DFT-r2SCAN predicts that a Zn atom (bonded to 4 O; 2.01 Å from the defect) at an O vacancy (charge +2; the missing O was bonded to 2 Ga and 1 Zn; nearest metals Ga at 1.8 Å, Zn at 2.0 Å, Ga at 2.1 Å, Ga at 3.3 Å and Ga at 3.7 Å) in a-InGaZnO$_{4}$ at a low density of 5.53 g/cm³ (remark: not checked against measurements; a learned potential made the glass; without the cell's charged background, about 0.2 eV higher per unit of positive charge; with the core hole its sign may differ) has an initial-state Zn 1s core-level shift (CLS) from the mean Zn binding energy in the defect-free film of -0.06 eV and an initial-state Zn 1s core-level binding energy shift relative to the same atom in the defect-free structure of 0.10 eV.